compound  space group  case  functional  E_vac − E_VBM [eV]
HgP2(0001)  P6_3/mmc  outermost layer Hg, subsurface P, from the bulk band edges  r2SCAN+rVV10  4.8
AgCuAl2S4(0 0 1)  I-42m  outermost layer Ag (out of AgCu), subsurface 2 S, from the bulk band edges  r²SCAN  4.5
NaGa(NH2)4  P21/c  (010) surface, ending in 2 H (out of N6H4) over N (out of NaGaNH2), 2 H, H, NaGaH2 (out of NaGaNH2), H, N6H2 (out of N6H4), H and NaGaNH2, from the bulk band edges  r2SCAN+rVV10  5.8
C7H6NNaO3S2(0 1 1)  P2_12_12_1  outermost layer H, subsurface O (out of NaCHO2N), CH, O, S (out of CS), a half layer of C2H4, C (out of CS), C2HO, NaCHON (out of NaCHO2N), C and C2H2S, from the bulk band edges  r2SCAN+rVV10  6.3